Calculated properties

monoclinic (P21/c) HfO2 with Lu on 12.5% of the cation sites and Ta on 12.5% of the cation sites, stress-free, one quasi-random Hf24Lu4Ta4O64 cell by DFT-HSE06 (remark: not checked against measurements) → mean electronic dielectric constant 4.31
monoclinic (P21/c) Hf0.5Zr0.5O2 with Ce on 9.38% of the cation sites, stress-free, one quasi-random Zr15Hf14Ce3O64 cell by DFT (LDA) (remark: not checked against measurements) → mean electronic dielectric constant 5.36
P21/c Hf₀.₅Zr₀.₅O₂ co-doped with 6.25% Ta on the cation sublattice and 3.12% N on the anion sublattice, stress-free, one quasi-random Hf15Zr15Ta2O62N2 cell by DFT-HSE06 (remark: not checked against measurements) → mean electronic dielectric constant 4.53
polar Pca2₁ phase of HfO₂ with 6.25 cat.% Cr and compensating vacancies on 1.56% of O sites, stress-free, one quasi-random Hf30Cr2O63 cell by DFT (LDA) (remark: not checked against measurements) → mean electronic dielectric constant 5.28